SrZrSe$_3$ in Pnma, (010)-oriented surface, 3.9 Å film by HISS → conduction band minimum below the vacuum level 4.19 eV
HgZnS2 in Pmn21, (010) surface, 8.0 Å film by HSE06 → conduction band minimum below the vacuum level 4.00 eV
Mg2NiO3 in P-3m1, (11-20) surface, 8.9 Å film by r2SCAN → conduction band minimum below the vacuum level 3.41 eV
AgInSe$_2$, (11$\bar{2}$0) thin film, about 9 Å thick (on the ordered crystal's own axes) by HSE06 (remark: doubtful: this k-mesh is coarse for a metal) → conduction band minimum below the vacuum level 4.52 eV
Cd$_3$HgS$_3$Se in Cm, (010)-oriented surface, 10.4 Å film by r2SCAN → conduction band minimum below the vacuum level 4.39 eV
Rb2Cu2ZrS4 in C2/m, (010) surface, 3.8 Å film by MVS → conduction band minimum below the vacuum level 1.69 eV
SrPb2O2Cl2 in C2/m, sheet, 2 layers by r2SCAN → conduction band minimum below the vacuum level 3.14 eV
Rb$_2$PdSe$_2$ in Immm, (100)-oriented surface, 7.6 Å film by r2SCAN → conduction band minimum below the vacuum level 2.37 eV
CdGa$_2$GeO$_6$ in C2/c, (001)-oriented surface, 5.2 Å film by PBEsol+D3(BJ) → conduction band minimum below the vacuum level 5.13 eV
TiSe in P-6m2, (11-20) surface, 6.7 Å film by HSE06 → conduction band minimum below the vacuum level 3.74 eV
ordered Mg$_{0.5}$Cd$_{0.5}$Te in C2/m, (010)-oriented surface, 4.2 Å film by LDA → conduction band minimum below the vacuum level 3.81 eV
Cs2SnBr4I2 in I4/mmm, (101) surface, 12.8 Å film by r2SCAN+rVV10 → conduction band minimum below the vacuum level 4.83 eV
In$_6$PSb$_5$ in C2, (100)-oriented surface, 6.8 Å film by r2SCAN → conduction band minimum below the vacuum level 4.40 eV
La$_2$Hf$_2$O$_5$Se$_2$ in I4/mmm, (101)-oriented surface, 12.0 Å film by HSE06 → conduction band minimum below the vacuum level 1.80 eV
Li$_2$MgZnN$_2$ in R3m, (11$\bar{2}$0)-oriented surface, 6.9 Å film by SCAN+rVV10 → conduction band minimum below the vacuum level 2.35 eV
Mg$_2$ZnN$_2$ in C2/m, (100)-oriented surface, 13.9 Å film by r2SCAN → conduction band minimum below the vacuum level 3.40 eV
KAlS2 in C2/c, (001) surface, 5.1 Å film by PBEsol (remark: doubtful: the cells may differ in a second way, such as a distortion that only some of them made, so their differences needn't come from the stated change) → conduction band minimum below the vacuum level 2.08 eV
AcFBrI, freestanding sheet by r2SCAN (remark: doubtful) → conduction band minimum below the vacuum level 2.80 eV
BaIrAlO6 in P312, (11-20) surface, 5.1 Å film by r2SCAN+D3(BJ) → conduction band minimum below the vacuum level 5.01 eV
ordered CdS$_{0.2}$Se$_{0.8}$ in I$\bar{4}$, (100)-oriented surface, 4.8 Å film by vdW-DF2 → conduction band minimum below the vacuum level 4.53 eV
InSb2S4F, Mg substituting for Sb (5-fold site) in a sheet, 1 in 8 by HSE06 (remark: doubtful) → conduction band minimum below the vacuum level 5.74 eV
CdZn$_3$Se$_3$Te in P3m1, (11$\bar{2}$0)-oriented surface, 10.3 Å film by r2SCAN → conduction band minimum below the vacuum level 3.71 eV
SrBi$_2$O$_6$ in P6$_3$/mcm, (10$\bar{1}$1)-oriented surface, 8.8 Å film by EV93 → conduction band minimum below the vacuum level 5.60 eV
AgCdInS$_3$ in Cm, (010)-oriented surface, 6.1 Å film by HSE06 → conduction band minimum below the vacuum level 4.03 eV